First-principles data

Compound  Symmetry  Theory  Result
ScGeTe  I4/mmm, tetragonal  r2SCAN+rVV10  volume 21.9 Å³/atom
(001) ThOsSi surface  P4/nmm, tetragonal  RPBE  RPBE-calculated hydrogen adsorption energy ΔE_H* -0.23 eV
GaP doped to 10^18.9 cm⁻³ with magnesium, grown at 1000 °C in 10^−2 bar of hydrogen with the anion chemical potential a fraction 0.8 of the way from the anion-poor to the anion-rich limit, and subsequently annealed at 500 °C  -  VASP (PBEsol)  log10 hole carrier concentration (cm-3) 18.90; solid solubility as log10(atoms/cm³) 19.38; solute supersaturation Δμ -0.226 eV
Pt5In12  Cmmm  DFT (PBE)  D_calc 9.91 g/cm³; energy relative to the most stable decomposition products 20 meV per atom; cohesive energy of the solid 3.66 eV/atom; DOS at EF 0.39 per eV per atom